Calculated properties

LaAlO3 in Cm
functional: PBE
mean distance from the La site to its first shell of neighbours: 2.444 Å

La3Se4Br in C2/m
functional: PBEsol
mean distance from the La site to its first shell of neighbours: 3.127 Å